Au₃Sr₄Sb in I4/mmm, No. 139 by HSE12s -> calculated bandgap 0.00 eV
LaCrO3 in Pnma by HSE06 (remark: not the ground state) -> calculated bandgap 3.61 eV; vs expt.: band gap 3.21 eV (powder)
rutile MgF₂ in P4₂/mnm, No. 136, ε_biax = -2% in the (001) plane by GW (G0W0 from PBE) -> calculated bandgap 11.67 eV; vs expt.: unstrained MgF2 (P42/mnm): band gap 12.0 eV
Sc4Li4Te7Se in R3m by HSE06 -> calculated bandgap 1.06 eV
CH₄N₂Se in P2₁2₁2, No. 18, under an applied pressure of 1 GPa by rVV10 -> calculated bandgap 2.23 eV
CdCuZn2Se4 in I-42m by PBEsol -> calculated bandgap 0.00 eV
TiIn₂BiTe₆ in Cm, No. 8 by rev-vdW-DF2 -> calculated bandgap 0.00 eV
UNaO₄ in R-3m, No. 166 by r2SCAN -> calculated bandgap 0.00 eV
Sb2S3 in R-3c, at 0.5 GPa by HSEsol -> calculated bandgap 1.65 eV; vs expt.: Sb2S3 (Pnma) at ambient pressure: band gap 1.62 eV
Al₆CuIr₂Pt₃ in Cmmm, No. 65 by LDA -> calculated bandgap 0.00 eV
HgSbP in R3m, No. 160 by LDA -> calculated bandgap 0.00 eV
PtNbTa in Fmmm, No. 69, at the lattice parameters of TaNbNi by HSE06 -> calculated bandgap 0.00 eV
MnBa₂P₂O₈ in C2/m, No. 12, ε_biax = +1.6% in the (001) plane by r2SCAN -> calculated bandgap 1.87 eV
SnSiP₂ in I-42d, No. 122 by r2SCAN+D3(BJ) -> calculated bandgap 0.00 eV
Hf4Ag3PdCu4 in Pmm2 by HSE06 -> calculated bandgap 0.00 eV
TlHgCsCl₆ in P312, No. 149 by AM05 -> calculated bandgap 2.18 eV